{"compound": "orthorhombic CaAgIn", "space_group": "Imm2", "method": "DFT (r2SCAN)", "Ca 3d contribution to N(EF) in states per eV per Ca atom": 0.41, "Ag 4d contribution to N(EF) in states per eV per Ag atom": 0.051, "In 5s contribution to N(EF) in states per eV per In atom": 0.042, "In 5p contribution to N(EF) in states per eV per In atom": 0.81}
{"compound": "PdAgAu2Sn6", "space_group": "P21/c", "method": "DFT (r2SCAN)", "Pd–Sn nearest-neighbor distance [Å]": 2.72, "Au–Sn nearest-neighbor distance [Å]": 2.76, "Ag–Sn nearest-neighbor distance [Å]": 2.78}
{"compound": "cubic Rb2AgLuCl6", "space_group": "Fm-3m", "method": "r²SCAN+rVV10 shifted to the HSE06 gap", "long-wavelength refractive index": 1.72, "clamped-ion dielectric permittivity ε(∞)": 2.97, "n(589 nm)": 1.75, "constringence": 42, "photon energy at which the direct absorption coefficient reaches 1 μm⁻¹ [eV]": 5.72, "theoretical absorption threshold measured from the band-gap energy [eV]": 0.60}
{"compound": "rhombohedral NpZn3As3", "space_group": "R-3", "method": "DFT (r2SCAN)", "net magnetic moment μ [μB/atom]": 0.6}
{"compound": "tetragonal SrNiPdP2", "space_group": "I-4m2", "method": "DFT (r2SCAN)", "average Bader volume per Sr atom [Å³]": 16.2, "average Bader volume per Ni atom [Å³]": 13.0, "average Bader volume per Pd atom [Å³]": 17.2, "average Bader volume per P atom [Å³]": 18.1}
{"compound": "hexagonal ordered Ti2Ge0.5Si0.5C", "space_group": "P-6m2", "method": "DFT (r2SCAN)", "average interband dielectric loss factor ε″ over the 800–2500 nm band": 23}
{"compound": "cubic ScHfIrPt", "space_group": "F-43m", "method": "DFT (r2SCAN)", "⟨q_Bader⟩(Sc) [e]": 1.66, "⟨q_Bader⟩(Hf) [e]": 1.81, "⟨q_Bader⟩(Ir) [e]": -1.81, "⟨q_Bader⟩(Pt) [e]": -1.66}
{"compound": "orthorhombic Y2Ni3", "space_group": "Immm", "method": "DFT (r2SCAN)", "free-carrier plasma energy without interband screening [eV]": 3.27, "lowest unscreened intraband plasma energy over electric-field directions [eV]": 2.93, "position of the lowest plasmon resonance [eV]": 12.93, "quasi-static Q_LSPR (−ε1/ε2) at 633 nm": 0.15, "opaque-surface solar absorptance α_sol [%]": 41, "VLT (10 nm film) [%]": 22}
{"compound": "orthorhombic Ti3Nb2Zn3", "space_group": "Immm", "method": "DFT (r2SCAN)", "Ti 3d contribution to N(EF) in states per eV per Ti atom": 1.03, "Nb 4d contribution to N(EF) in states per eV per Nb atom": 0.79, "Zn 3d contribution to N(EF) in states per eV per Zn atom": 0.019}
{"compound": "BaAg2In", "space_group": "P63/mmc", "method": "DFT (r2SCAN)", "⟨q_Bader⟩(Ba) [e]": 1.27, "⟨q_Bader⟩(Ag) [e]": -0.57, "⟨q_Bader⟩(In) [e]": -0.14}
{"compound": "Zr8RhPd3", "space_group": "P4/mmm", "method": "DFT (r2SCAN)", "elastic modulus c11 [GPa]": 206, "elastic modulus c12 [GPa]": 97.5, "elastic modulus c13 [GPa]": 108, "elastic modulus c33 [GPa]": 160, "elastic modulus c44 [GPa]": 61.3, "elastic modulus c66 [GPa]": 46.7}
{"compound": "trigonal Sr2Pd9Sn4", "space_group": "P-3m1", "system": "Sn-119 Mossbauer data", "method": "DFT (r2SCAN)", "average isomer shift relative to CaSnO3 or SnO2 [mm/s]": 1.65}
{"compound": "tetragonal Ca2Pt5P2", "space_group": "P4/mmm", "method": "DFT (r2SCAN)", "first-neighbor distance r(P–P) [Å]": 2.22, "Pt–P nearest-neighbor distance [Å]": 2.38, "Ca–Pt nearest-neighbor distance [Å]": 2.93}
{"compound": "orthorhombic Y2ScIrGa3Ge2", "space_group": "Amm2", "method": "DFT (r2SCAN)", "interband part of Im ε(ω) at a photon energy of 0.5 eV": 23, "interband part of Im ε(ω) at a photon energy of 0.75 eV": 7.5, "interband part of Im ε(ω) at a photon energy of 1 eV": 6.8, "interband part of Im ε(ω) at a photon energy of 1.25 eV": 13, "interband part of Im ε(ω) at a photon energy of 1.5 eV": 18, "interband part of Im ε(ω) at a photon energy of 2 eV": 23}
{"compound": "RbSr3Br7", "space_group": "C2/m", "method": "r²SCAN+rVV10", "formation energy relative to the convex hull [meV atom⁻¹]": 58, "cohesive energy [eV/atom]": 3.86, "calculated density [g/cm3]": 3.93}
{"compound": "orthorhombic Ba5RhSb2", "space_group": "Pbam", "method": "r²SCAN+rVV10", "enthalpy of formation [eV/atom]": -0.9}